[DFT-r2SCAN] tetragonal Ca1 In5 Mg2 [I4/mmm]: Bader volume averaged over Ca sites = 14.6 Å3, Bader volume averaged over Mg sites = 8.2 Å3, Bader volume averaged over In sites = 32.8 Å3
[r²SCAN+rVV10] monoclinic Bi2 La1 Rb3 S6 [C2/m]: Bader volume averaged over Rb sites = 27.8 Å3, Bader volume averaged over La sites = 21.5 Å3, Bader volume averaged over Bi sites = 22.5 Å3, Bader volume averaged over S sites = 33.0 Å3
[DFT-r2SCAN] orthorhombic Hf2 Si1 [Pnma]: Bader volume averaged over Hf sites = 16.5 Å3, Bader volume averaged over Si sites = 22.6 Å3
[DFT-r2SCAN] tetragonal Ag1 Ni3 Sn4 Y2 [P-4m2]: Bader volume averaged over Y sites = 17.1 Å3, Bader volume averaged over Ni sites = 17.1 Å3, Bader volume averaged over Ag sites = 20.8 Å3, Bader volume averaged over Sn sites = 23.4 Å3
[DFT-r2SCAN] tetragonal Mn3 Pt12 Ta1 [P4/mmm]: Bader volume averaged over Ta sites = 11.4 Å3, Bader volume averaged over Mn sites = 9.7 Å3, Bader volume averaged over Pt sites = 16.8 Å3
[DFT-r2SCAN] orthorhombic Mn1 Rh2 Sr2 [Immm]: Bader volume averaged over Sr sites = 19.6 Å3, Bader volume averaged over Mn sites = 19.3 Å3, Bader volume averaged over Rh sites = 28.5 Å3
[DFT-r2SCAN] rhombohedral Mg7 Rh1 [R-3m]: Bader volume averaged over Mg sites = 13.1 Å3, Bader volume averaged over Rh sites = 64.7 Å3
[r²SCAN+rVV10] monoclinic C13H14N3O4P [C2]: Bader volume averaged over C sites = 10.1 Å3, Bader volume averaged over H sites = 4.6 Å3, Bader volume averaged over P sites = 2.8 Å3, Bader volume averaged over O sites = 18.1 Å3, Bader volume averaged over N sites = 14.6 Å3
[r²SCAN+rVV10] triclinic C14H12N2O [P-1]: Bader volume averaged over C sites = 9.9 Å3, Bader volume averaged over H sites = 6.2 Å3, Bader volume averaged over O sites = 17.6 Å3, Bader volume averaged over N sites = 17.6 Å3
[DFT-r2SCAN] ZnV4S8 [F-43m]: Bader volume averaged over Zn sites = 12.9 Å3, Bader volume averaged over V sites = 9.1 Å3, Bader volume averaged over S sites = 22.9 Å3
[DFT-r2SCAN] tetragonal In4 Sn1 Sr2 Zn3 [P-4m2]: Bader volume averaged over Sr sites = 21.1 Å3, Bader volume averaged over Zn sites = 21.8 Å3, Bader volume averaged over In sites = 28.2 Å3, Bader volume averaged over Sn sites = 30.2 Å3
[DFT-r2SCAN] trigonal Rh1 Si4 [P3_121]: Bader volume averaged over Rh sites = 18.5 Å3, Bader volume averaged over Si sites = 14.4 Å3